| Formula | Symmetry | System | Theory | Result |
|---|---|---|---|---|
| VMoSTe3 | P3m1 | - | rVV10 | formation energy per atom -0.34 eV atom⁻¹ |
| monoclinic Ag4PdNiSn2 | Pm | +2% biaxial strain in the (001) plane | GGA-PBEsol | longest center-to-vertex distance in the Sn coordination polyhedron 2.996 Å; strain perpendicular to the (001) plane -2.536 % |